boron nitride (BN) [F-43m], Ni in an interstitial position, charge-neutral by DFT-PBEsol (remark: rough, as a distortion around the defect is nearly unstable) → Ni–B stretching force constant for the 4th nearest B atom 6.2 eV/Å²